First-principles data

compound  symmetry  system  method  remark  result
otherwise H-passivated (110) surface of Si  -  band of the bend of SiH bonded to two Cl and Ge (the lower in wavenumber of 2 such; one mode per cell) at the reacting site after the step SiH2Cl2(g) → SiHCl2* + H* (at two bonded surface atoms (bare Ge and bare Ge)), cell area 1.3 nm²  r2SCAN+rVV10  not checked against measurements; this method's intensities are noisy on Si and Ge, and weak ones by twofold or more; the product may have lower forms  infrared intensity I_⊥ (per cell, field perpendicular to the surface plane) 67 km/mol
hydroxylated wurtzite ZnO(0001), with 5.6 bridging OH per nm²  -  etch step *Zn + *OH + HBr(g) → *Zn-Br + H2O(g) (HBr turning OH into H2O), 1.08 nm² surface cell  r2SCAN+rVV10  not checked against measurements; a better way to the gas may need less; the polar slab has an unscreened field  E_des of the gaseous product 1.18 eV
Σ89 (850)[001] symmetric tilt grain boundary in fcc Cu  -  -  DFT-r2SCAN  -  r_max of interstitial sites (site centre to nearest nucleus) 1.99 angstrom
3-hexyne adsorbed on amorphous SiO2 with 4.1 OH per nm²  -  intact molecule, surface coverage 0.69 nm^-2  rev-vdW-DF2//r2SCAN+rVV10  the same calculation in r2SCAN+rVV10 missed its lab check; one small patch, and a learned potential made the glass; the surface is metastable, as it has a lower form  E_ads (negative for stable adsorption) -0.84 eV
*HCO → *CH + *O over Mo(111)  -  -  harmonic transition-state theory on rev-vdW-DF2  this method missed its lab check on barriers  200 °C forward rate constant, log10(k/s⁻¹) 8.6; 300 °C forward rate constant, log10(k/s⁻¹) 9.4; 400 °C forward rate constant, log10(k/s⁻¹) 9.9; log10 of the backward rate constant in site⁻¹ s⁻¹ at 300 °C and unit coverages -3.9
diamond-cubic Ge  Fd-3m  Cr on Ge's site, in its lowest form at each charge  DFT-HSE06  -  ε(0/-1) − E_VBM at ΔV/V = -1.5% (hydrostatic) 0.391 eV; ε(0/-1) − E_VBM at ΔV/V = +1.5% (hydrostatic) 0.384 eV; E_v-referenced 0/-1 charge-state transition energy at -2% biaxial strain in the (001) plane, most favourable orientation 0.151 eV; E_v-referenced 0/-1 charge-state transition energy at +2% biaxial strain in the (001) plane, most favourable orientation 0.131 eV; Fermi level above E_V at which the stable charge state changes between 0 and -1, for the lowest-energy defect orientation at -1% strain under uniaxial stress along [110] 0.294 eV; Fermi level above E_V at which the stable charge state changes between 0 and -1, for the lowest-energy defect orientation at +1% strain under uniaxial stress along [110] 0.279 eV
α-Al2O3  R-3c  interstitial Fe, charge +3, spin 1/2, about Ci symmetry, nucleus: Al with 6 O at 1.80 to 2.10 Å, 2.85 Å from the atom with the most spin, mean of 2 alike, the higher in isotropic coupling's size of 2 such  PBEsol on HSE06 geometries  -  ²⁷Al C_Q -2.96 MHz; integrated spin magnetization in the atom's Voronoi volume 0.003 electrons
LiNi₂Si  Fm3̄m  -  DFT-PBEsol  not checked against measurements  ρ₀λ figure of merit in the constant-mean-free-path approximation 6.26 ×10⁻¹⁶ Ω m²
a-InGaZnO₄ (low density, 5.24 g/cc)  -  Zn atom (bonded to 5 O; 3.82 Å from the defect) at an O vacancy holding one H (charge -1; as H on metal; the missing O was bonded to 2 In and 1 Ga; nearest metals In at 1.6 Å, In at 2.0 Å, In at 2.9 Å, In at 3.5 Å and Ga at 3.5 Å)  DFT-r2SCAN  not checked against measurements; a learned potential made the glass; metals trap two of the electrons, and in HSE06 such forms are almost never as stable as charge +1; without the cell's charged background, about 0.2 eV higher per unit of positive charge; with the core hole its sign may differ  initial-state Zn 1s core-level binding energy shift relative to the Zn average in the defect-free film 0.13 eV; initial-state Zn 1s core-level shift (CLS) from the same atom's binding energy in the pristine structure 0.12 eV
Pca2₁ HfO₂  -  film orientation (101), biaxial strain -3%, switching mode uniform, path with polar and spacer layers exchanged  DFT (LDA)  not checked against measurements  ΔE_sw (switching barrier) 46.8 meV per formula unit; switched charge density along c divided by two (P_s) 62.8 μC/cm²
the gas-phase dissociative ionization e⁻ + Mn(MeCp)(CO) → Mn(CO) + MeCp⁺ + 2 e⁻  -  -  PBE0-D3(BJ)//ωB97X-D3(BJ)  not checked against measurements; a ground state's spin is unsure; a ligand is only loosely held, with no true bond  thermodynamic threshold energy at 0 K 11.17 eV
bare C54-TiSi2(001)  -  surface Ti atom (bonded to 8 Si, and to Co of the adsorbate; level with the adsorbate-free surface's top heavy atom) beside reacted CoCp(CO)2 (split into C5H5Co (on Si and Ti), CO (on Ti) and CO (on Si and Ti)), coverage 0.64 per nm²  RPBE ΔSCF on r2SCAN+rVV10 geometries  its lab check passed, but had no case like this; the thin slab distorts; the surface is metastable, as it has a lower form; its calibration, in a metal, may not carry over; other products may be lower  Ti 2p3/2 core-level binding energy relative to E_F (calibrated against one experimental peak) 453.98 eV
a-InGaZnO (In:Ga:Zn = 10:1:1)  -  O atom (neighbours Ga at 1.90 Å (which has 4 O), In at 2.09 Å (5 O), In at 2.29 Å (6 O), In at 2.29 Å (4 O); 2.69 Å from the defect) at an O vacancy (charge 0; the missing O was bonded to 3 In; nearest metals In at 2.0 Å, In at 2.1 Å, In at 2.3 Å, In at 2.9 Å and Zn at 3.2 Å)  HSE06 ΔSCF on r2SCAN geometries  not checked against measurements; a learned potential made the glass; it may ionize in a larger cell  E_B(O 1s) − ⟨E_B(O 1s, defect-free film)⟩ 0.52 eV
dissociation of Si(CH₃)₂(OC(CH₃)(CHC(CH₃)(O)))* into Si(CH₃)(OC(CH₃)(CHC(CH₃)(O)))* and CH₃* on Ru(0001)  -  -  RPBE//rev-vdW-DF2  -  E_a from the adsorbed reactant 0.28 eV
gas-phase dissociative ionization e⁻ + ZnEt(OSiMe3) → Zn(OSiMe3)⁺ (rearranged) + C2H5 + 2 e⁻  -  -  ωB97M-V//ωB97X-D3(BJ)  not checked against measurements  thermodynamic threshold energy at 0 K 9.03 eV
splitting of surface-bound SiN into adsorbed nitrogen and silicon atoms on Al-terminated RuAl(100)  -  -  harmonic transition-state theory on r2SCAN+rVV10//rev-vdW-DF2  the same calculation in rev-vdW-DF2 missed its lab check on barriers  200 °C forward rate constant, log10(k/s⁻¹) -0.6; 300 °C forward rate constant, log10(k/s⁻¹) 1.8; 400 °C forward rate constant, log10(k/s⁻¹) 3.5; log10 of the backward rate constant in site⁻¹ s⁻¹ at 300 °C and unit coverages 4.1
gas-phase dissociative ionization e⁻ + tBuSH → StBu + H⁺ + 2 e⁻  -  parent molecule: tert-butanethiol  B2GP-PLYP-D3(BJ)//ωB97X-D3(BJ)  not checked against measurements  thermodynamic threshold energy at 0 K 17.20 eV
freestanding (1̄11)-oriented monoclinic ZrO₂ (P21/c) thin film with a thickness of 6 cation layers  -  bare, doped with 2 N for O and 1 O vacancy per 44 Å² cell, dopants in the outermost cation layer  r2SCAN on r2SCAN+rVV10 geometries  not checked against measurements  N solution energy E_sol (NH₃ as source, H₂O as by-product) 2.674 eV per N; vacuum-level offset of the doped film minus that of the undoped film (dopant-side face relative to the opposite face) -0.90 eV
4H-SiC  P63mc  Ag on Si's site, on the hexagonal site of Si, net spin 2 μB at charge +1 and 3 μB at charge 0  HISS  this method missed its lab check  trap level E_t − E_v (+1/0) 0.42 eV; trap depth E_c − E_t (+1/0) 3.26 eV
the gas-phase reaction Y(OEt)3 + NH3 → Y(NH2)(OEt)2 + EtOH  -  -  PBE0-D3(BJ)  -  magnitude of the imaginary frequency at the transition state 240 1/cm; R_TS(N-H) for bond breaking 1.524 angstrom; R_TS(Y-O) for bond breaking 2.309 angstrom; transition-state O-H bond length (bond being formed) 1.081 angstrom; transition-state Y-N bond length (bond being formed) 2.296 angstrom
Ga₂O₃ in the amorphous state  -  O atom (bonded to 4 Ga; 3.16 Å from the defect) at an O vacancy holding one H (charge +1; as H on metal; the missing O was bonded to 3 Ga; nearest metals Ga at 1.7 Å, Ga at 1.9 Å, Ga at 2.1 Å, Ga at 3.3 Å and Ga at 3.4 Å)  LAK on r2SCAN geometries  such values missed their lab check; a learned potential made the glass  C_Q(¹⁷O) 2.49 MHz
the gas-phase dissociative electron attachment e⁻ + WF2Cl → WFCl + F⁻  -  -  r2SCAN-D4//ωB97X-D3(BJ)  not checked against measurements; a ground state's spin is unsure  thermodynamic threshold energy at 0 K 2.71 eV
aqueous conversion of [Co(HO2)(OH)(H2O)4] (octahedral, quartet, ligand bound by 1 O, protonated at O) to [Co(HO2)(OH)(H2O)3] (trigonal bipyramidal, quartet, ligand bound by 1 O, protonated at O)  -  balanced by liquid water; ligand, in any protonation state: peroxide  PBE0-D3(BJ)/SMD//B3LYP-D4 with no outer waters  not checked against measurements  standard free energy change ΔG° at 25 °C -12.3 kJ mol⁻¹
an isolated pair of neutral Mg and Bi atoms  -  lowest electronic state found, relative to the separate atoms  scalar-relativistic r2SCAN  not checked against measurements; lacks spin-orbit coupling, which matters here  pair interaction energy at an interatomic distance of 1.6 Å 13.26 eV; pair interaction energy at an interatomic distance of 1.8 Å 6.234 eV; pair interaction energy at an interatomic distance of 2 Å 2.596 eV; pair interaction energy at an interatomic distance of 2.2 Å 0.787 eV; pair interaction energy at an interatomic distance of 2.4 Å -0.004 eV; pair interaction energy at an interatomic distance of 2.6 Å -0.415 eV
wet chemical oxidation of the Al-Sb bond in AlSb (cluster model Al(OH)₂(H₂O)-SbH₂) by aqueous H₂O₂  -  3 additional explicit waters, etchant concentration 1 mol L⁻¹, via a stepwise oxidation mechanism, not the lowest route located  r2SCAN-D4/SMD//B3LYP-D4  this method missed its lab check; the metal has fewer neighbors than in many solids, so may react far more easily than its film; the metal may hold too few waters; ωB97M-V's barriers on metals are below measured ones  effective activation Gibbs energy at 25 °C (maximum rise above the lowest preceding minimum, reactants included) 20.4 kJ mol⁻¹
bare NiAl(110)  -  surface Al atom (bonded to 6 Ni and 4 Al, and to O of the adsorbate; level with the adsorbate-free surface's top heavy atom; one of 2 alike) beside reacted N2O (split into N2 (on Ni) and O (on Al and Ni)), coverage 1.08 per nm²  RPBE ΔSCF on r2SCAN+rVV10 geometries  its lab check passed, but had no case like this; its calibration, in a metal, may not carry over; other products may be lower  Al 2p3/2 core-level binding energy relative to E_F (calibrated against one experimental peak) 72.82 eV
TiN(111), with a full layer of O in the places of the next N, and H on one O in three  -  surface Ti atom (bonded to H and 3 O, and to 2 Cl and Mo of the adsorbate; 0.8 Å above the adsorbate-free surface's top heavy atom) beside intact adsorbed MoCl5, coverage 1.08 per nm²  RPBE ΔSCF on r2SCAN+rVV10 geometries  its lab check passed, but had no case like this; an idealized termination; may be in another magnetic state; its calibration, in a metal, may not carry over; a bond of the surface opens; may include a change of magnetic state  Ti 2p3/2 core-level binding energy relative to E_F (calibrated against one experimental peak) 454.91 eV
a-InGaZnO (In:Ga:Zn = 5:1:3)  -  O atom (bonded to 3 In and 1 Zn; 3.83 Å from the defect) at interstitial H (charge +1; as a hydroxyl; nearest metals In at 2.5 Å, In at 2.6 Å, In at 2.7 Å, In at 2.7 Å and In at 3.0 Å)  LAK on r2SCAN geometries  such values missed their lab check; a learned potential made the glass  C_Q(¹⁷O) 3.33 MHz
fluorinated m-ZrO₂(1̄11) with 18.0 F/nm²  -  reaction Zr(OCH3)* + F* + Si(CH3)3(OCH3)(g) → Zr(OCH3)2* + SiF(CH3)3(g) at a top Zr atom (originally bonded to already come out onto the surface, 6.4 Å from its site, and has 6 F), rebuilt surface structure, A_cell = 1.33 nm²  ωB97M-V//r2SCAN+rVV10  not checked against measurements; includes a rearrangement of the surface; the surface has many rebuilt forms, and lower ones may exist; the surface is metastable, as it has a lower form  reaction energy ΔE for taking up the ligand -0.61 eV
zinc-blende InAs  F-43m  C on In's site, charge +1, no free-carrier scattering, 1e20 defects/cm³  r2SCAN + T-matrix and Boltzmann transport  this method missed its lab check on dopants that give free carriers; the defect's scattering is probably a little low; the host's gap nearly or wholly closes in this functional  phonon thermal conductivity at 300 K with defect-induced force-constant changes but no mass difference 15.8 W/mK
gaseous tris(acetylacetonato)gallium (Ga(acac)3)  -  C atom (bonded to H and 2 C; one of 3 alike), isolated-molecule calculation  RPBE ΔSCF on r2SCAN+rVV10 geometries  its lab check passed, but lacked some of these elements  C 1s photoelectron peak position on a vacuum-referenced binding-energy scale calibrated with one experimental line 289.28 eV; C 1s core-level shift with respect to C bound to 4 H atoms in gaseous CH₄ -1.56 eV
the gas-phase dissociation SiH3(NsBu2) → SiH2(NsBu2) + H  -  -  B2GP-PLYP-D3(BJ)//ωB97X-D3(BJ)  not checked against measurements  bond dissociation energy (BDE) at 0 K 3.68 eV